Calculated properties

| Compound | Space group | Case | Method | Remark | Bader charge of the Cd atom in charge state -2 [e] |
|---|---|---|---|---|---|
| ordered GeSe0.75S0.25 | P-1, No. 2 | Cd substituting for Ge, ordered alloy, host site 2i (neighbors: 1 × S, 2 × Se, ⟨d⟩ = 2.53 Å) | r2SCAN+rVV10 | this charge state isn't settled | 0.49 |